Computed values

| crystal | symmetry | theory | gap slope with pressure [meV/GPa] | calculated gap slope with log volume [eV] | calculated least direct gap slope with log volume [eV] | log moment slope with log volume | hydrostatic bulk modulus [GPa] |
|---|---|---|---|---|---|---|---|
| MgGaCrO4 | P4_122, No. 91 | r2SCAN+U | 18.6 | -3.71 | -3.94 | 0.17 | 199 |